{"formula": "AlAs (aluminium arsenide)", "case": "Ge at the As position, defect charge +1, spin moment 2 μB, concentration 1·10²⁰ cm⁻³, neglecting scattering by free electrons and holes", "xc": "HSE06 (partly with r²SCAN force constants) + T-matrix and Boltzmann transport", "remark": "the same calculation in r2SCAN missed its lab check on dopants that give free carriers; the defect's scattering is probably a little low; leaves out scattering by the defect's spin or reorientation; rough, as its electronic state depends on the k-points", "mean phonon-defect scattering rate (0.5 THz) [ns⁻¹]": 0.078, "mean phonon-defect scattering rate (1 THz) [ns⁻¹]": 1.8, "mean phonon-defect scattering rate (1.5 THz) [ns⁻¹]": 17, "mean phonon-defect scattering rate (2 THz) [ns⁻¹]": 110, "mean phonon-defect scattering rate (3 THz) [ns⁻¹]": 85, "mean phonon-defect scattering rate (4 THz) [ns⁻¹]": 82}
{"formula": "reaction Ni(Me-amd)2* + O* → Ni(Me-amd)* + CH3NC(CH3)(O)NCH3* on Ni(111)", "case": "Me-amd: N,N'-dimethylacetamidinate", "xc": "RPBE//rev-vdW-DF2", "remark": "this method puts whole depositions too far uphill", "reaction energy (each species adsorbed separately) [eV]": 0.76}
{"formula": "reaction Ir(cyclo[CH2CH2CHCHCH2CHCHCH])(EtCp)* → Ir(EtCp)* + cyclo[CH2CH2CHCHCH2CHCHCH]* on Ir(100)", "xc": "optB88-vdW//rev-vdW-DF2", "remark": "the same calculation in rev-vdW-DF2 missed its lab check; an adsorbate's ring lies on the surface, and has nearly left its metal; DFT didn't follow the whole path", "activation barrier from the adsorbed reactant [eV]": 1.25}
{"formula": "amorphous SiO2 with a surface OH density of 4.1 nm⁻²", "case": "band of the antisymmetric Si-O stretch of OH bonded to Si (mixed with the bend of OH bonded to Si; one mode per cell) at the reacting site after the step O-H* + SiMe3Cl → O-SiMe3* + HCl, 1.5 nm² supercell", "xc": "rev-vdW-DF2", "remark": "such values missed their lab check in r2SCAN+rVV10; one small patch, and a learned potential made the glass; the product may have lower forms", "harmonic wavenumber [cm-1]": 1018}
{"formula": "Cu(hfac)(cod)* → Cu(cyclo[CCH2CH2CHCHCH2CH2CH])(hfac)* + H* on θ-CuAl2(001), Al-terminated, + 1.6 CH3CH(CH2)CH3/nm²", "case": "1.83 nm² cell, cod: 1,5-cyclooctadiene, hfac: hexafluoroacetylacetonate", "xc": "rev-vdW-DF2", "remark": "the layer has a lower arrangement that the search missed; the barrier may be too high, as the path starts above the reactants' lowest state; the barrier may be too low, as DFT didn't follow the whole path", "C-H distance in the transition state (breaking bond) [Å]": 1.41, "magnitude of the transition state's imaginary frequency (rigid slab) [cm-1]": 758, "net Bader charge on the adsorbate in the transition state [e]": -2.95, "zero-point correction to the forward barrier [eV]": -0.18}
{"formula": "amorphous oxide of Ga and Zn in the atomic ratio 1:1", "case": "O atom (bonded to 2 Ga and 1 Zn at 1.83 to 1.94 Å), quenched sample no. 4, free of defects", "xc": "r²SCAN with semicore states", "remark": "such values missed their lab check; a learned potential made the glass", "quadrupole coupling C_Q of ¹⁷O [MHz]": 4.96}
{"formula": "SnO2(110) (rutile, initially clean) following 1:2 O-to-Br exchange of 3.1 O/nm²", "case": "surface unit cell of 1.29 nm²", "xc": "HSE06//r²SCAN+rVV10", "remark": "sensitive to the slab's thickness", "shift of the vacuum level from the unmodified surface (against the potential deep in the slab) [eV]": 0.00}
{"formula": "elementary step CHC* → C2* + H* over Al/Rh-terminated RhAl(110) with 15.8 Al adatoms per nm²", "case": "1.01 nm² surface supercell", "xc": "rev-vdW-DF2", "remark": "not checked against measurements; the surface itself rearranges; an adsorbed state may be short-lived", "reaction energy (each species adsorbed separately) [eV]": 0.68}
{"formula": "3C-carborundum", "sg": "F-43m, no. 216", "case": "interstitial Mn, lowest-energy state along the hop path", "xc": "DFT-PBEsol", "remark": "not checked against measurements", "relaxation volume (charge +1, Fermi level at the valence band top) [Å³]": 7.3, "relaxation volume (charge +1, Fermi level at the conduction band bottom) [Å³]": 6.7}
{"formula": "initially bare Cu(111), then modified (added H: 13.7 per nm²)", "case": "recoil ejection of H from the surface, kick along the outward normal to the H atom, which has 3 H-Cu bonds to the surface and is outermost, 0.66 nm² cell at 0 K", "xc": "PBEsol on r²SCAN geometries", "remark": "the same calculation in r2SCAN missed its lab check on differences between elements' cohesive energies", "frozen-atom removal energy (to take neutral H far away with every atom frozen) [eV]": 2.77}
{"formula": "wet-chemical scission of the germanium silicate model compound GeF3–OSi(OH)3 at its Ge–O bond by aqueous H2O2 along a pathway that conserves the O–O bond", "case": "3 extra explicit H2O, [etchant] = 1 M, associative pathway", "xc": "ωB97M-V/SMD//B3LYP-D4", "remark": "this method missed its lab check", "Gibbs energy of the fourth transition state relative to the separated reactants (Ge-O breaks, 25 °C) [kJ/mol]": 3.0, "Gibbs energy of the product complex relative to the separated reactants (25 °C) [kJ/mol]": -1.0}
{"formula": "O-vacancy defect with H and F added, near the a-Al2O3/a-InGaZnO4 heterointerface", "case": "at a depth of 5.1 Å in amorphous Al2O3 from interface 1", "xc": "DFT-r2SCAN", "remark": "one site in one model; a metastable level in HSE06; the same calculation in HSE06 missed its lab check", "transition level above valence band of amorphous InGaZnO4 (+1/0) [eV]": 0.64}
{"formula": "the gas-phase ion-pair formation e⁻ + SiMe3(OtBu) → SiMe2(OtBu)⁺ + CH3⁻ + e⁻", "xc": "CCSD(T)//ωB97X-D3(BJ)", "remark": "not checked against measurements", "thermochemical threshold energy at 0 K [eV]": 9.67}
{"formula": "amorphous In-Ga-Zn oxide (In:Ga:Zn = 1:4:1)", "case": "O atom (bonded to 3 Ga; 3.25 Å from the defect) at interstitial H (charge -1; as a hydroxyl; nearest metals Ga at 2.4 Å, Ga at 2.5 Å, Ga at 2.6 Å, Ga at 3.0 Å and In at 3.1 Å)", "xc": "DFT-r2SCAN", "remark": "not checked against measurements; a learned potential made the glass; metals trap two of the electrons, and in HSE06 such forms are almost never as stable as charge +1; without the cell's charged background, about 0.2 eV higher per unit of positive charge; with the core hole its sign may differ", "initial-state O 1s binding-energy shift (relative to its element's mean in the defect-free film) [eV]": 0.02, "initial-state O 1s binding-energy shift (relative to the same atom without the defect) [eV]": 0.13}
{"formula": "clean (100) surface of TiN", "case": "N atom (in NH2; bonded to 2 H, and to Ti of the surface) of the adsorbed product of the step NH3 → NH2* + H* (NH3 dissociates at a bond to H), adsorption density 0.86 nm⁻²", "xc": "RPBE ΔSCF on r²SCAN+rVV10 geometries", "remark": "its lab check passed, but had no case like this; the program warned about the relaxation's electronic state; the product may have lower forms", "core-level N 1s binding energy (from the Fermi level, calibrated to one measured line) [eV]": 397.34, "core-level N 1s binding-energy shift (relative to the substrate's own line) [eV]": 0.12}
{"formula": "gas-phase reaction MoF6 + CH3CH2OH → Mo(CH3CH2O)F5 + HF", "xc": "PW6B95-D3(BJ)//ωB97X-D3(BJ)", "remark": "the same calculation in ωB97M-V missed its lab check on activation energies", "activation enthalpy at 298 K (from separated reactants, singlet path) [kJ/mol]": 35.4}